Calculated properties

Al₂Cu₃GaSe₆ [C2], S atom occupying a Se lattice site (site 4 of 6), 1/12 substitution; r2SCAN+D3(BJ)-ATM; energy of substitution -0.45 eV
Rh5Sn3 [Cmmm], Ga substituting for Sn (8-fold site), 1 in 12; r²SCAN; energy of substitution -0.39 eV
D022 tantalum trialuminide, Be atom occupying an Al lattice site (site 1 of 2), 1/27 substitution; HSE06; energy of substitution 0.57 eV
La2MnCo3As4 [P-4m2], Ge substituting for As (site 2 of 3), 1 in 16; r²SCAN (remark: not the ground state; doubtful: the cells may differ in a second way, such as a distortion that only some of them made, so their differences needn't come from the stated change); energy of substitution 0.31 eV
Ba₂OSb₂Sr₂ [I4/mmm], Bi atom occupying a Sb lattice site, 1/10 substitution; PBEsol; energy of substitution 0.28 eV
AuCa₂Pt [Amm2], Na atom occupying a Ca lattice site (next to 4 Au and 3 Pt), 1/12 substitution; r2SCAN+SOC (remark: doubtful: it includes the strain energy of another functional's geometry); energy of substitution 1.31 eV
MgCdIn4O8 [C2/m], Pb substituting for In (6-fold site), 1 in 8; HSE06; energy of substitution 2.87 eV
AlLuPd [P31m], Au atom occupying a Pd lattice site (6-fold site), 1/9 substitution; SevenNet-0 (machine-learned potential) (remark: doubtful: it relaxed to a cell whose proportions differ from the given one's by over 8%); energy of substitution 0.46 eV
Hf3ZrC2N2 [P4mm], B substituting for C (next to 5 Hf and 1 Zr), 1 in 8; PBEsol; energy of substitution 1.00 eV
USb₂ (uranium diantimonide) [P4/nmm], Si atom occupying a Sb lattice site (5-fold site), 1/16 substitution; PET-OMat-S (machine-learned potential); energy of substitution 1.11 eV
AgAl [Fd3̄m], Zn atom occupying an Al lattice site, 1/16 substitution; AM05 (remark: doubtful: it includes the strain energy of another functional's geometry); energy of substitution 0.11 eV
CGaTi₂ [R3m], Si atom occupying a C lattice site, 1/7 substitution; PBEsol; energy of substitution 3.10 eV
In3AlPAs3 [Pm], Cd substituting for Al, 1 in 4; HSE06 (remark: doubtful: it includes the strain energy of another functional's geometry); energy of substitution 1.58 eV
BiK₂ScTe₄ [P2/m], As atom occupying a Te lattice site (next to 2 Bi, 3 K and 1 Sc), 1/16 substitution; r2SCAN+SOC (remark: doubtful: it includes the strain energy of another functional's geometry); energy of substitution 1.51 eV
Pd₅SiY [P4/mmm], Au atom occupying a Pd lattice site (12-fold site), 1/20 substitution; AM05 (remark: doubtful: it includes the strain energy of another functional's geometry); energy of substitution 0.30 eV
zircon-type ZrSiO₄, Ge atom occupying a Si lattice site, 1/6 substitution; r2SCAN+rVV10; energy of substitution 3.98 eV
ScTe (scandium monotelluride) [P6₃/mmc], Cd atom occupying a Sc lattice site, 1/16 substitution; r²SCAN; energy of substitution 2.18 eV
Cu₃NiTe₄ [P4̄3m], Sb atom occupying a Te lattice site, 1/16 substitution; PBEsol; energy of substitution 0.44 eV
CMoS [Cmc2₁], P atom occupying a S lattice site, 1/12 substitution; BLYP (remark: doubtful: it includes the strain energy of another functional's geometry); energy of substitution -0.47 eV
AuGaTe2 [P1], Cd substituting for Ga (next to 1 Au and 4 Te), 1 in 8; LDA (remark: doubtful: it includes the strain energy of another functional's geometry); energy of substitution 0.12 eV
CHf₂Zn [P6₃/mmc], Si atom occupying a C lattice site, 1/8 substitution; MACE-MPA-0 (machine-learned potential); energy of substitution 2.92 eV
As₂SeZn₄ [Cmcm], Bi atom occupying an As lattice site (6-fold site), 1/8 substitution; r2SCAN+rVV10+SOC (remark: doubtful: it includes the strain energy of another functional's geometry); energy of substitution 1.27 eV
Hf2Pt [Fd-3m], Sc substituting for Hf (14-fold site), 1 in 16; PBEsol; energy of substitution -0.40 eV
AgCu₅Pd₂ [I4/mmm], Ga atom occupying a Cu lattice site (next to 2 Ag, 6 Cu and 4 Pd), 1/20 substitution; HSE06 (remark: doubtful: it includes the strain energy of another functional's geometry); energy of substitution -1.31 eV
AlAs₄Ga₂In [P4̄2m], Sn atom occupying an In lattice site, 1/4 substitution; PBEsol; energy of substitution 0.98 eV
Nb₈Ti [I4/mmm], Ta atom occupying a Nb lattice site (next to 6 Nb and 2 Ti), 1/24 substitution; r2SCAN+D3(BJ); energy of substitution 0.01 eV
Fe₃Ni₇Pt₂ [P4/mmm], Co atom occupying a Ni lattice site (next to 4 Fe and 8 Ni), 1/28 substitution; r2SCAN+rVV10 (remark: doubtful: it includes the strain energy of another functional's geometry); energy of substitution 0.11 eV
In3AlAsSb3 [P3m1], Zn substituting for Al, 1 in 4; HSE06; energy of substitution 0.52 eV
In₃Ir [P4₂/mnm], Hg atom occupying an In lattice site (2-fold site), 1/24 substitution; PET-OMAD-S (machine-learned potential); energy of substitution -0.04 eV
MgNZr₃ [Cmcm], Ta atom occupying a Zr lattice site (15-fold site), 1/18 substitution; PET-MAD-S 1.6 (machine-learned potential); energy of substitution 0.78 eV
AsBiTe₄Tl₂ [P2/m], Ge atom occupying an As lattice site, 1/4 substitution; HSE06; energy of substitution 0.05 eV
BGa₄In₂P₇ [Cm], Si atom occupying an In lattice site (site 2 of 2), 1/4 substitution; r²SCAN; energy of substitution 0.91 eV